r²SCAN predicts that InAs (F-43m) (in shear on (111) along [11-2], other stresses relaxed) has a relative change in shear-plane spacing at 1.4% shear strain of 0.0 %, a relative change in shear-plane spacing at 3.5% shear strain of 0.0 %, a relative change in shear-plane spacing at 7% shear strain of 0.0 %, a relative change in shear-plane spacing at 10.5% shear strain of 0.0 %, a relative change in shear-plane spacing at 14% shear strain of 0.0 % and a relative change in shear-plane spacing at 17.5% shear strain of -0.2 %.
r²SCAN predicts that Nb (Im-3m, #229) (under (110)[001] shear, all other stress components relaxed) (remark: the structure may change to another form before the highest stress) has a relative change in shear-plane spacing at 3% shear strain of -0.8 %, a relative change in shear-plane spacing at 3.5% shear strain of -1.0 %, a relative change in shear-plane spacing at 7% shear strain of -1.2 %, a relative change in shear-plane spacing at 10.5% shear strain of -0.7 %, a relative change in shear-plane spacing at 14% shear strain of 0.1 % and a relative change in shear-plane spacing at 17.5% shear strain of 0.9 %.
r²SCAN gives an ordered alloy with aluminum at a site fraction x = 1/8 on the indium sublattice of InP (F-43m, #216) (electrically neutral F-43m cell of In7AlP8, shear loading along [11-2] on (111), fully relaxed apart from the imposed shear) a relative change in shear-plane spacing at 42% shear strain of -2.4 % and a relative change in shear-plane spacing at 45.5% shear strain of -2.8 %.
r²SCAN gives Al3Sc (Pm-3m) (L12 structure, in shear on (110) along [1-10], other stresses relaxed) a relative change in shear-plane spacing at 1.4% shear strain of 0.0 %, a relative change in shear-plane spacing at 3.5% shear strain of 0.0 %, a relative change in shear-plane spacing at 7% shear strain of 0.1 %, a relative change in shear-plane spacing at 10.5% shear strain of 0.2 %, a relative change in shear-plane spacing at 14% shear strain of 0.4 % and a relative change in shear-plane spacing at 17.5% shear strain of 0.8 %.
r²SCAN predicts that CoSi2 (Fm-3m, #225) (cubic fluorite, shear plane (111), shear direction [1-10], all other σ_ij = 0) (remark: past the first instability in r2SCAN) has a relative change in shear-plane spacing at 14% shear strain of -1.7 %, a relative change in shear-plane spacing at 17.5% shear strain of -2.6 %, a relative change in shear-plane spacing at 21% shear strain of -3.3 %, a relative change in shear-plane spacing at 24.5% shear strain of -4.0 %, a relative change in shear-plane spacing at 28% shear strain of -4.9 % and a relative change in shear-plane spacing at 31.5% shear strain of -5.1 %.
r²SCAN predicts that GeNi (Pnma, #62) (MnP prototype, b < a < c setting, pure shear stress on (010) along [001], other strains free to relax) has a relative change in shear-plane spacing at 10.5% shear strain of 1.3 %.
r²SCAN predicts that AsB (F-43m, #216) ([11-2] shear on (111) at fixed hydrostatic p = 8 GPa, other σ_ij relaxed, σ and ε taken with respect to the unsheared state at p) has a relative change in shear-plane spacing at 42% shear strain of 0.6 %, a relative change in shear-plane spacing at 45.5% shear strain of 0.5 %, a relative change in shear-plane spacing at 49% shear strain of 0.4 %, a relative change in shear-plane spacing at 52.5% shear strain of 0.3 % and a relative change in shear-plane spacing at 56% shear strain of 0.1 %.
r²SCAN gives Mo5Si3 (I4/mcm, #140) (W5Si3-type, (110)[1-11] shear, other stress components relaxed) a relative change in shear-plane spacing at 21% shear strain of 3.1 %, a relative change in shear-plane spacing at 24.5% shear strain of 4.3 % and a relative change in shear-plane spacing at 26.2% shear strain of 5.0 %.
r²SCAN gives SrF2 (Fm-3m) (fluorite-type structure, in shear on (001) along [110], other stresses relaxed) (remark: past the first instability in r2SCAN) a relative change in shear-plane spacing at 24.5% shear strain of 1.6 %, a relative change in shear-plane spacing at 28% shear strain of 2.5 % and a relative change in shear-plane spacing at 31.5% shear strain of 3.7 %.
r²SCAN gives Ni2Si (Pnma) (Co2Si-type structure, axes b < a < c, in shear on (101) along [010], other stresses relaxed) a relative change in shear-plane spacing at 19.2% shear strain of 2.1 % and a relative change in shear-plane spacing at 21% shear strain of 2.0 %.
r²SCAN gives AlCo (Pm-3m, #221) (under (110)[1-11] shear, all other stress components relaxed) (remark: run without spin, though a magnetic state lies lower at the highest stress) a relative change in shear-plane spacing at 1.4% shear strain of 0.0 %, a relative change in shear-plane spacing at 3.5% shear strain of 0.2 %, a relative change in shear-plane spacing at 7% shear strain of 0.6 %, a relative change in shear-plane spacing at 10.5% shear strain of 1.1 %, a relative change in shear-plane spacing at 14% shear strain of 1.7 % and a relative change in shear-plane spacing at 17.5% shear strain of 2.3 %.
r²SCAN predicts that AuSn (P63/mmc) (NiAs-type structure, in shear on (10-10) along [-12-10], other stresses relaxed) has a relative change in shear-plane spacing at 21% shear strain of -0.4 %, a relative change in shear-plane spacing at 24.5% shear strain of -0.7 % and a relative change in shear-plane spacing at 28% shear strain of -1.1 %.